formula; case; functional; remark; O K-edge XANES onset shift (same atom, with defect minus without) [eV]; shift of the intensity-weighted mean energy of the O K-edge absorption vs. the same atom with the defect absent [eV]
low-density a-InGaZnO₄ model with ρ = 5.53 g·cm⁻³; "O atom (of a hydroxyl; neighbours Ga at 1.88 Å (which has 4 O), Zn at 2.09 Å (4 O), Zn at 2.12 Å (5 O); H at 0.976 Å; 0.98 Å from the defect) at interstitial H (charge +1; as a hydroxyl; nearest metals Ga at 2.3 Å, Zn at 2.6 Å, Zn at 2.7 Å, Ga at 2.9 Å and In at 3.1 Å)"; LAK with a full core hole on r2SCAN geometries; "such values missed their lab check; a learned potential made the glass"; 2.39; 0.84